compound  system  theory  remark  reaction barrier measured from the free molecule and the empty glass [eV]
SiO2 in the amorphous state  reaction Si-O + HF → Si-F + H-O of one molecule with one Si-O bond, lowest value found among bonds of this type  rev-vdW-DF2 on r2SCAN+rVV10 geometries  barely checked against measurements; a learned potential made the glass; probably about 0.2 eV too low, to judge by coupled cluster on molecules  0.49